First-principles data

Within DFT-r2SCAN, fluorite calcium fluoride (remark: doubtful: it includes the strain energy of another functional's geometry) is found to have an energy relative to the Pnma structure of -38.30 meV/atom.

Within GW (G0W0@PBE), Y$_{2}$ScInN$_{4}$ (yttrium scandium indium nitride) in P2/m is found to have a computed band gap of 1.47 eV.

Within PET-OMat-S (machine-learned potential), Li$_{2}$NiTiS$_{4}$ (lithium nickel titanium sulfide) in P2/m is found to have a shear modulus (Hill average) of 31.60 GPa and a Young's modulus (Hill average) of 79.09 GPa.

Within PET-OMAD-S+D3(BJ) (machine-learned potential), Sr$_{2}$IrVO$_{6}$ (strontium iridium vanadium oxide) in I4/m (biaxial ε$_{∥}$ = +3%, (110) plane) is found to have a volume of 11.8 Å³/atom.

Within r2SCAN+rVV10, Nb$_{2}$CrN$_{3}$ (niobium chromium nitride) in Immm is found to have a density of states within about 0.2 eV of the Fermi level of 0.418 states/eV per atom, a spin polarisation near the Fermi level of 28.74 % and a largest spin moment on one atom of 2.833 μB.

Within DFT-PBE, MgZnO2 in P3m1 (-1.5% biaxial strain in the (0001) plane) is found to have a lattice constant a of 3.250 Å, a lattice constant c of 5.285 Å, a density of 4.179 g/cm³, a mean distance to the nearest neighbour of 1.984 Å, a shortest distance from O to its first shell of neighbours of 1.970 Å and a longest distance from O to its first shell of neighbours of 2.002 Å.

V$_{2}$S$_{5}$ (vanadium pentasulfide) in I4/mmm was studied in PET-OMAD-S (machine-learned potential), where its volume equals 28.2 Å³/atom.

Within SevenNet-l3i5 (machine-learned potential), GeHfPd$_{4}$ in P$\bar{6}$m2 (remark: without LO-TO splitting) is found to have a highest zone-center phonon frequency of 197 cm-1.

Within r2SCAN+D3(BJ), ordered Sb$_{2}$S$_{1.5}$Te$_{1.5}$ in C2/m (biaxial ε$_{∥}$ = -2%, (001) plane) is found to have a longest distance from Te to its first shell of neighbours of 3.078 Å and a strain normal to the (001) plane of 1.345 %.

A 2D sheet of TiVSnS$_{6}$ (titanium vanadium tin sulfide) (strained -2% along both in-plane axes) was studied in DFT-PBEsol, where its density of states within about 0.2 eV of the Fermi level equals 0.420 states/eV per atom, its energy relative to the unstrained cell equals 7.294 meV/atom and its mean in-plane stress, positive in tension equals -1.859 N/m.

Mo$_{3}$Se$_{4}$Te$_{4}$Ti in P3m1 (biaxial ε$_{∥}$ = -2%, (0001) plane) was studied in vdW-DF2, where its density of states within about 0.4 eV of the Fermi level equals 0.320 states/eV per atom.

Within revPBE, Ta2NbSi6 in C222 (on the lattice of Ta2NbGe6) is found to have a density of states within about 0.2 eV of the Fermi level of 0.392 states/eV per atom.

GeO$_{8}$Si$_{2}$Ti in P$\bar{1}$ (at 12 GPa) was studied in DFT-r2SCAN, where its volume equals 8.5 Å³/atom.

Rb$_{4}$NiV$_{2}$O$_{6}$ (rubidium nickel vanadium oxide) in C2/m was studied in DFT-r2SCAN, where its net magnetic moment equals 0.31 μB/atom.

In the lab, CaSi2 (Cc type, tetragonal) shows a band gap of 0 eV (a metal, no gap). Within WC, CaSi2 in P4132 is found to have a computed band gap of 0.00 eV.

intermetallic Mn$_{2}$FeCo in P4/mmm was studied in DFT-PBEsol (remark: doubtful), where its density of states at the Fermi level equals 0.967 states/eV per atom.

GeSiW in Cm was studied in DFT (LDA), where its density of states within about 0.2 eV of the Fermi level equals 0.201 states/eV per atom.

Within PW91, intermetallic MnCoPd$_{3}$Ni$_{3}$ in Pmm2 is found to have a net magnetic moment of 1.09 μB/atom.

NbSnS2Se2 in P3m1 (-0.8% biaxial strain in the (0001) plane) was studied in rev-vdW-DF2, where its density of states within about 0.2 eV of the Fermi level equals 0.401 states/eV per atom, its energy relative to the unstrained cell equals 1.449 meV/atom and its mean in-plane stress, positive in tension equals -1.237 GPa.

Re$_{2}$Se$_{3}$Te in P3m1 (on the lattice of W2Se3Te) was studied in DFT-r2SCAN, where its density of states within about 0.2 eV of the Fermi level equals 0.623 states/eV per atom, its spin polarisation near the Fermi level equals 36.16 % and its largest spin moment on one atom equals 0.717 μB.

Within DFT-PBE, NbMoRuCo in Pmmm (+2.4% biaxial strain in the (001) plane, other dimensions held) is found to have a mean distance to the nearest neighbour of 2.746 Å, a shortest distance from Co to its first shell of neighbours of 2.746 Å and a longest distance from Co to its first shell of neighbours of 2.819 Å.

ordered PtSn$_{0.5}$Si$_{0.5}$ in Pmn2$_{1}$ (biaxial ε$_{∥}$ = -1%, (001) plane) was studied in PET-OMAD-S (machine-learned potential), where its volume equals 16.8 Å³/atom.

Within AM05, SiC in R-3m (-0.8% uniaxial strain along [11-20]) is found to have a lowest optical phonon at the zone centre (negative if imaginary) of 190.9 cm⁻¹.

Measurements on FeCo (phase not stated) find a band gap of 0 eV (metallic, no gap). Within LDA (VWN), intermetallic FeCo in R$\bar{3}$m is found to have a computed band gap of 0.00 eV.